Simulation summary

orthorhombic Nb<sub>3</sub>ZrC<sub>4</sub> (Cmmm) by HSE06 hybrid DFT -> volume 11.4 Å³/atom
Rh2In3 (P-3m1), -1.6% uniaxial strain along [0001] by DFT (PBEsol) -> electronic density of states near the Fermi level (within about 0.2 eV) 0.652 states/eV per atom, elastic strain energy 3.198 meV per atom, stress along the uniaxial loading direction (positive for tension) -3.542 GPa